Computed values

Q: What does RPBE//rev-vdW-DF2 give for the reaction SiH2I2* → SiH2I* + I* on Si-terminated C54-TiSi2(111) precovered with 15.4 F per nm² (1.36 nm² cell) (remark: the layer has a lower arrangement that the search missed; the surface itself rearranges; counts from the reactant's rearranged layer; the top may be too high, as its layer is in a higher form than the reactant's; may include a further rebuilding of the surface; it binds differently on the clean surface)?
A: The energy of the transition state less that on the clean surface, both relative to the gas is 2.64 eV.

Q: What does LAK on r2SCAN geometries give for an O atom (bonded to 3 In and 1 Zn; 3.13 Å from the defect) at an O vacancy holding one H (charge -1; as H on metal; the missing O was bonded to 2 In and 2 Zn; nearest metals Zn at 1.8 Å, In at 2.3 Å, In at 2.4 Å, Zn at 2.7 Å and Zn at 3.6 Å) in In-Zn-O in the amorphous phase (In:Zn at. ratio 1:5) (remark: such values missed their lab check; a learned potential made the glass; it may ionize in a larger cell; metals trap two of the electrons, and in HSE06 such forms are almost never as stable as charge +1; the sign means little, as η is near 1)?
A: The quadrupole coupling C_Q of ¹⁷O is -2.22 MHz.

Q: What does HSE06-D3//r2SCAN+rVV10 give for CHF$_3$ on the GaN(0001) surface with 3/4 ML OH and 1/4 ML H$_2$O on the top Ga atoms (molecularly adsorbed at 0.95 per nm²) (remark: not checked against measurements; the slab has an unscreened polarization field; the surface is metastable, as it has a lower form)?
A: The adsorption energy (negative if bound) is -0.28 eV.

Task: estimate the HSE06 result for the monoclinic P21/c phase of ZrO$_2$ with 12.5% of its cations replaced by Ce plane by plane in adjacent cation planes normal to a of the polar phase (Zr$_{28}$Ce$_4$O$_{64}$ supercell, cell shape and volume relaxed to zero stress) (remark: not checked against measurements).
Answer: shortest edge of the pseudocubic cell 5.205 Å, middle edge of the pseudocubic cell 5.228 Å and longest edge of the pseudocubic cell 5.374 Å